DFT results

| crystal | space group | case | method | remark | result | experiment |
|---|---|---|---|---|---|---|
| Co7Fe3 | Cmmm | - | r2SCAN meta-GGA | - | formation energy -0.1 eV/atom | - |
| orthorhombic RhSi | - | - | HSE06 hybrid DFT | - | calculated band gap 0.0 eV | - |
| Ge2Li12S5 | R-3m | point defect V_S^0 | r2SCAN meta-GGA | - | change of the net moment by a vacancy 0.00 μB | - |
| As3Pd | Im-3 | - | DFT (PBEsol) | - | bulk modulus 102 GPa | - |
| CaPd2Si2 | I4/mmm | - | r2SCAN meta-GGA | - | density 5.91 g/cm³; energy above competing phases -47 meV/atom; cohesive energy 4.74 eV/atom; states at Fermi level 0.51 per eV per atom | - |
| Pt2W | Cmcm | - | r2SCAN meta-GGA | - | shear modulus 136 GPa; Young's modulus 357 GPa | - |
| Bi2O6W | Aea2 | - | HSE06 hybrid DFT | - | calculated band gap 3.3 eV | - |
| CdCu2SeSnTe3 | Cm | - | r2SCAN+rVV10 | - | shear modulus 21 GPa; Young's modulus 55 GPa | - |
| BRe3 | C2/m | non-spin-polarized | r2SCAN meta-GGA | - | density 19.16 g/cm³; cohesive energy 7.43 eV/atom; states at Fermi level 0.504 per eV per atom | BRe3 (orthorhombic, Cmcm): density = 19.36 g/cm³ (theoretical density) |
| Co5CuKLi8O20Si5 | Pc | - | r2SCAN+U | - | largest atomic moment 2.52 μB; magnetisation 0.00 T; lead of parallel spins over the best other order -4 meV per magnetic atom | - |
| SrRu2P2 | I4/mmm | - | r2SCAN meta-GGA | - | bulk modulus 97 GPa | - |
| Mg2SnTe4 | I-4 | compare: mixture | DFT (PBEsol) | - | volume in PBEsol 33.81 Å³ per atom; formation energy in PBEsol -0.477 eV per atom | - |
| Li2CuI3 | Cmc21 | - | r2SCAN meta-GGA | - | shear modulus 8 GPa; Young's modulus 20 GPa | - |
| (1 0 1)-oriented NiO4Sr2 surface | Pbam | non-spin-polarized | r2SCAN meta-GGA | perhaps lowered by a distortion | surface energy 0.7 J/m2 | - |
| LiCoSi2O6 | C2/c | - | r2SCAN meta-GGA | - | bulk modulus 152 GPa | - |
| Cs2LiNSe6W2 | P-421m | - | r2SCAN+rVV10 | - | density 4.67 g/cm³; energy above competing phases 99 meV/atom; cohesive energy 4.24 eV/atom | - |
| F3O3TeTl3 | R3m | - | r2SCAN meta-GGA | - | net magnetic moment 0.0 μB/atom | - |
| La2O3Y | P-3m1 | - | r2SCAN+rVV10 | - | shear modulus 74 GPa; Young's modulus 189 GPa | - |
| La12GaSi5 | Immm | - | r2SCAN+rVV10 | - | density 5.86 g/cm³; energy above competing phases 43 meV/atom; cohesive energy 4.88 eV/atom; states at Fermi level 0.79 per eV per atom | - |
| B2CU | R-3m | - | r2SCAN meta-GGA | - | bulk modulus 182 GPa | - |
| (1 0 0)-oriented Al2HfIr2Os2Zr surface | P-4m2 | - | r2SCAN meta-GGA | may be polar | surface energy 2.6 J/m2 | - |
| (0001)-oriented BiSb3Te6 surface | R3m | alt. termination | r2SCAN+rVV10 | - | surface energy 0.2 J/m2 | - |
| Al5Co4Mn | R-3m | - | r2SCAN meta-GGA | - | shear modulus 101 GPa; Young's modulus 249 GPa | - |
| InNb5 | P4/mmm | - | r2SCAN meta-GGA | - | formation energy 0.0 eV/atom | - |